DFT results

compound & functional & nearest surface Mo distance from adsorbate C [Å] & longest C–C bond in the adsorbed species [Å] \\
\hline
CHCHCHCHCHCC adsorbed on Mo(110) & rev-vdW-DF2 & 2.06 & 1.48 \\